Computed values

With LAK + Landauer transport, we obtain for the Σ7 (41-50) twin boundary in WC-type MoP (remark: the same calculation in r2SCAN missed its lab check on pure metals' clean boundaries) a RA of 3.47 fΩ m², a mean electron reflection probability of 66.9 % and an area-normalised Landauer conductance, G/A of 0.1929 ×10¹⁵ S/m².
With LAK + Landauer transport, we obtain for the Σ19 (532)[-111] symmetric tilt grain boundary in fcc Au (remark: the same calculation in r2SCAN missed its lab check) a RA of 0.223 fΩ m², a mean electron reflection probability of 16.3 % and an area-normalised Landauer conductance, G/A of 0.7310 ×10¹⁵ S/m².
With r2SCAN + Landauer transport, we obtain for the Σ59 (7-13)[11-2] symmetric tilt grain boundary in CsCl-type RhAl (remark: this method missed its lab check on pure metals' clean boundaries; may not be converged) a RA of 3.74 fΩ m², a mean electron reflection probability of 62.3 % and an area-normalised Landauer conductance, G/A of 0.1665 ×10¹⁵ S/m².
With PBEsol + Landauer transport, we obtain for the (31-42) twin boundary in WC-type WC (remark: the same calculation in r2SCAN missed its lab check on pure metals' clean boundaries) a RA of 5.81 fΩ m², a mean electron reflection probability of 64.1 % and an area-normalised Landauer conductance, G/A of 0.1102 ×10¹⁵ S/m².
With LAK + Landauer transport, we obtain for the asymmetrical tilt grain boundary Σ3 (33-1)/(1 1 13), rotation axis [1-10], in fcc Rh (remark: the same calculation in r2SCAN missed its lab check) a RA of 0.287 fΩ m², a mean reflection coefficient for electrons arriving from the (33-1) grain of 39.2 %, a mean reflection coefficient for electrons arriving from the (1 1 13) grain of 41.4 % and an area-normalised Landauer conductance, G/A of 1.406 ×10¹⁵ S/m².
Calculations on the Σ59 (7-13)[11-2] symmetric tilt grain boundary in CsCl-type RuAl with PBEsol + Landauer transport (remark: the same calculation in r2SCAN missed its lab check on pure metals' clean boundaries; its magnetic state is unsure) yield a RA of 1.01 fΩ m², a mean electron reflection probability of 57.4 % and an area-normalised Landauer conductance, G/A of 0.5686 ×10¹⁵ S/m².
Calculations on the Σ61 (650)[001] symmetric tilt grain boundary in fcc Cu with r2SCAN + Landauer transport (remark: this method missed its lab check; a lower structure may exist; may depend on the cell's size) yield a RA of 0.0509 fΩ m², a mean electron reflection probability of 5.63 % and an area-normalised Landauer conductance, G/A of 1.105 ×10¹⁵ S/m².
With PBEsol + Landauer transport, we obtain for the (331) twin boundary in C54 TiSi2 (with a the shortest axis and c the longest) (remark: the same calculation in r2SCAN missed its lab check on pure metals' clean boundaries) a RA of 1.90 fΩ m², a mean electron reflection probability of 55.3 % and an area-normalised Landauer conductance, G/A of 0.2911 ×10¹⁵ S/m².
Calculations on the CsCl-type RuAl(110) / C11b WSi2(110) junction (written bottom/top, 11:8 surface unit cells matched, mismatch strain up to 2.1%, each crystal twisted by 13° from the previous one (close-packed rows)) with r2SCAN + Landauer transport (remark: this method missed its lab check on sharp joins of pure metals; an idealized interface; sensitive to the cell, as the crystal has few channels; it has moments that may be an artifact) yield a RA of 9.99 fΩ m², an avg. electron reflectance as seen from the bottom RuAl side of 94.8 %, an average reflection probability of electrons arriving from the overlying WSi$_2$ of 45.4 % and an area-normalised Landauer conductance, G/A of 0.07020 ×10¹⁵ S/m².
Calculations on the asymmetrical tilt grain boundary Σ3 (110)/(114), rotation axis [1-10], in fcc Al with PBEsol + Landauer transport (remark: the same calculation in r2SCAN missed its lab check) yield a RA of 0.228 fΩ m², a mean reflection coefficient for electrons arriving from the (110) grain of 23.5 %, a mean reflection coefficient for electrons arriving from the (114) grain of 27.2 % and an area-normalised Landauer conductance, G/A of 1.110 ×10¹⁵ S/m².
Calculations on the bcc Mo(110)/melt-quenched Ti$_2$ON/bcc Mo(110) junction with a Ti$_2$ON thickness of about 10 Å (energetically most favorable of 3 small supercell samples, bottom-to-top layer order, in-plane alignment with close-packed rows parallel) with PBEsol + Landauer transport (remark: the same calculation in r2SCAN missed its lab check on sharp joins of pure metals; a learned potential made the glass; its magnetic state is unsure) yield a RA of 3.77 fΩ m², a mean electron reflection probability of 81.8 % and an area-normalised Landauer conductance, G/A of 0.2172 ×10¹⁵ S/m².
Calculations on the asymmetrical tilt grain boundary Σ3 (11-1)/(-1-15), rotation axis [1-10], in fcc Ag with PBEsol + Landauer transport (remark: the same calculation in r2SCAN missed its lab check; a lower structure may exist; may depend on the cell's size; the boundary is a wide layer) yield a RA of 0.162 fΩ m², a mean electron reflection probability of 12.2 % and an area-normalised Landauer conductance, G/A of 0.7578 ×10¹⁵ S/m².
Calculations on the asymmetrical tilt grain boundary Σ3 (77-5)/(-1 -1 11), rotation axis [1-10], in fcc Ir with LAK + Landauer transport (remark: the same calculation in r2SCAN missed its lab check) yield a RA of 0.505 fΩ m², a mean reflection coefficient for electrons arriving from the (77-5) grain of 47.9 %, a mean reflection coefficient for electrons arriving from the (-1 -1 11) grain of 50.8 % and an area-normalised Landauer conductance, G/A of 0.9782 ×10¹⁵ S/m².
Calculations on the bcc Mo(110) / 4 atomic planes of bcc W(110) / bcc Mo(110) junction (listed from the bottom up, strained by up to 0.4%, close-packed rows parallel) with r2SCAN + Landauer transport (remark: this method missed its lab check on sharp joins of pure metals; an idealized interface) yield a RA of 0.382 fΩ m², a mean electron reflection probability of 30.9 % and an area-normalised Landauer conductance, G/A of 0.8075 ×10¹⁵ S/m².
Calculations on the fcc Cu(111)/FeB-type TiSi(010) interface (bottom-to-top order, commensurate at 12:2 surface unit cells, ≤0.7% strain, close-packed directions aligned) with LAK + Landauer transport (remark: the same calculation in r2SCAN missed its lab check on sharp joins of pure metals; an idealized interface) yield a RA of 6.13 fΩ m², a R̄ (incident from bottom Cu) of 89.7 %, an average reflection probability of electrons arriving from the overlying TiSi of 52.0 % and an area-normalised Landauer conductance, G/A of 0.1155 ×10¹⁵ S/m².
With LAK + Landauer transport, we obtain for the fcc Cu(001) / Al-terminated θ-CuAl2(001) junction (written bottom/top, 29:5 surface unit cells matched, mismatch strain up to 0.7%, each crystal twisted by 3° from the previous one (close-packed rows)) (remark: the same calculation in r2SCAN missed its lab check on sharp joins of pure metals; an idealized interface) a RA of 1.00 fΩ m², a R̄ (incident from bottom Cu) of 53.1 %, an average reflection probability of electrons arriving from the overlying CuAl$_2$ of 51.1 % and an area-normalised Landauer conductance, G/A of 0.5196 ×10¹⁵ S/m².